Simulation summary

[HSE06] (101) Ni5Pt4Ir surface in P4/mmm, 10.6 Å film (remark: doubtful): vacuum work function = 4.5 eV
[vdW-DF-C09] (110) Al5Ni2RhRu2 surface in P4mm, 8.4 Å film: near-Fermi-level density of states (DOS, window half-width ≈ 0.2 eV) = 0.576 states/eV per atom